DFT results

formula  symmetry  functional  heat of formation [eV per atom]
rhombohedral AgAuSc2O4  R-3m, No. 166  r²SCAN  -2.46